DFT results

Q: What does ωB97X-D3(BJ) give for gaseous Ru(PhEt)(cod) (name: (1,5-cyclooctadiene)(ethylbenzene)ruthenium)?
A: The length of the shortest bond between central Ru and ligand C is 2.111 Å, the longest Ru(center)–C(ligand) distance is 2.261 Å and the PhEt-Ru-cod angle is 179 degrees.

Q: What does PBE0-D3(BJ)//ωB97X-D3(BJ) give for WBr4⁺ formation from gas-phase WOBr4 (e⁻ + WOBr4 → WBr4⁺ + O + 2e⁻) (remark: not checked against measurements)?
A: The thermochemical threshold at 0 K is 13.53 eV.